We ran GGA-PBE on Zr3NbC2Ge2 (Cmm2) and found that its calculated band gap Eg is 0.00 eV.
We ran r²SCAN on NbTaK2O6 (P4/mmm) and found that its atomic volume is 12.7 Å^3/atom.